DFT-PBEsol gives tetragonal ordered Sc0.8Al0.2N in No. 139 a formation enthalpy of -1.88 eV/atom.
DFT-PBEsol gives monoclinic Hf1 N3 Nb1 Ta1 in No. 11 a density of electronic states g(E) within roughly 0.4 eV on either side of the Fermi level of 0.307 states/eV per atom.
PBE+D3(BJ) gives a 2D slab of monoclinic S4 Sn1 Zr1 in No. 10 (2 monolayers) a ⟨d_NN⟩ of 2.557 Å, a thickness between the outermost atoms of 8.744 Å and an average spacing between adjacent layers of 5.790 Å.
DFT (LDA) gives a neutral Se vacancy (next to 2 Sn and 1 Ti) in TiSnSe2Te2 in Pm (24-atom cell) a density of electronic states g(E) within roughly 0.4 eV on either side of the Fermi level of 0.496 states/eV per atom.
PET-OMAD-S+D3(BJ) (machine-learned potential) predicts that Cu2ZnSnSe2S2 in P1 has a bulk modulus B_0 of 77 GPa.
DFT-r2SCAN gives a (101)-oriented surface of tetragonal As2 Cu2 Sr1 in No. 139 (t_film = 7.7 Å) (remark: doubtful: it includes the strain energy of another functional's geometry) a surface energy of 0.66 J m⁻².
DFT-PBE gives Zr3SiO8 in Cmmm a calculated largest gap near E_F of 2.516 eV and a calculated electronic gap between occupied and empty levels of 2.516 eV.
DFT-PBEsol gives V_C (q = 0) in tetragonal C2 Co2 La1 in No. 139 (supercell size: 25 atoms) a mean outward relaxation of the nearest neighbours around the defect of 0.053 Å and a largest displacement magnitude among host-lattice atoms of 0.057 Å.
PET-OMAD-S (machine-learned potential) predicts that a (110)-oriented surface of C11b molybdenum digermanide (t_film = 4.7 Å) has a surface energy of 1.64 J m⁻².
DFT-r2SCAN gives a (11-20)-oriented film of Cu1 Pt1 (roughly 10 Å in thickness, corresponding to a {110} face of the cubic parent) an E_vac − E_F of 4.85 eV.
DFT-PBEsol predicts that the (100) surface of HfO2 in Pca21 (5.2 Å film) (remark: doubtful: a label or description may not fit the structure that was computed) has a calculated VBM–CBM gap of 4.07 eV. Measurements on bulk HfO2 (phase not stated) find a band gap of 5.68 eV (approximate value).
DFT (LDA) gives a (100)-oriented surface of orthorhombic Ni3 Sn1 in No. 59 (t_film = 6.3 Å) (remark: doubtful) a density of electronic states g(E) within roughly 0.2 eV on either side of the Fermi level of 1.174 states/eV per atom.